Calculated properties

Compound, Symmetry, System, measured, Functional, Remark, Calculated band gap Eg [eV]
CdTe4Zn3, R3m, "(11-20) face, 4.4 Å slab", -, HSE, -, 3.07
K2NaP, Cmcm, -, -, HSE, -, 1.03
Ba2MnB2O6, C2/m, "(100) surface, 12.5 Å film", -, r²SCAN, not the ground state; doubtful: two programs disagree under PBEsol, 1.97
PdSb2Zr, -, "(100) surface slab, slab thickness of about 8 Å, indexed in the ordered cell, Sb atoms nearest the surface replaced with Sn", -, HSE, -, 0.00
CNb2Se2, R-3m, "free-standing 2D crystal, 2 monolayers", -, HSE12s, -, 0.00
MgRhSi2, Cmcm, "(010) face, 8.9 Å slab", -, r2SCAN+D3(BJ)-ATM, -, 0.00
O4SiSr2, Fddd, "(010) face, 5.1 Å slab", -, HSE, -, 4.05
full-Heusler HfNi2Sn, -, "(110) face, 11.0 Å slab", "bulk HfNi2Sn (Heusler, Fm-3m): band gap 0 eV (a metal, no gap)", HSE, -, 0.00
PtAg5, P4/mmm, "(110) surface, 6.0 Å film", -, HSE, -, 0.00
Ag2Ga2SSe3, C2, "(100) surface, 10.9 Å film", -, r²SCAN, -, 1.73
LaCo2SiP, I4mm, "(100) surface, 7.9 Å film", -, r²SCAN, -, 0.00
Mn3P4Rh3Sc, P-6m2, -, -, PBEsol+DMFT, -, 0.00
CGe2Si2, Cm, "(010) face, 3.6 Å slab", -, vdW-DF3-opt1, -, 0.68
Se, Pm-3m, -, Se (P3121): band gap 1.85 eV (300 K), HSE, -, 0.00
Co7Cu, Imm2, "(100) face, 6.1 Å slab", -, r²SCAN, -, 0.00
Sc5Pd4Al, -, "(101) film, about 10 Å thick ({510} on the underlying cubic axes)", -, DFT-LDA, -, 0.00
Hf2RuTa, P4/mmm, "(110) face, 11.3 Å slab", -, GGA-PBEsol, -, 0.00
Bi4Sb2Se4Te5, Cm, -, -, HSEsol, -, 0.55
La3PdGe3, Imm2, -, -, r²SCAN, -, 0.00
Br2CsIn, C2/c, -, -, evGW0@r2SCAN, -, 4.24
Ge6NbTi2, -, "(001) surface slab, thickness ≈ 14 Å, indexed as {0001} in the underlying hexagonal cell, Zr substituted for the outermost Ti", -, GGA-PBEsol, -, 0.00
Pb4S2Se3Sn, Cm, -, -, sX-LDA, -, 0.32
Cs2Te3, Cmc21, "(110) face, 6.9 Å slab", -, HSE06@PBE, -, 1.87
Hg3STe2, I-4m2, -, -, LAK, -, 0.00